Computed values

A surface Ru atom (bonded to 2 H and 9 Ru, and to N of the adsorbate; 0.2 Å above the adsorbate-free surface's top heavy atom) beside reacted Sn(NMe2)4 (split into C6H18N3Sn (on Ru) and C2H7N (with H from the slab, with no bond to the surface)) on Ru(0001), with a full layer of H in fcc hollows (coverage 0.99 per nm²) was studied in r2SCAN+rVV10 (remark: other products may be lower), where its shortest Ru–H bond length equals 1.82 Å, its longest Ru–H bond equals 1.83 Å, its d_min(Ru–Ru) equals 2.63 Å, its d_max(Ru–Ru) equals 2.80 Å and its length of the Ru-N bond to the adsorbed species equals 2.33 Å.